Calculated properties

DFT (LDA) predicts that InAlSb2 (R3m) (+1.5% biaxial strain in the (0001) plane) has a cell volume per atom of 32.0 Å³ per atom.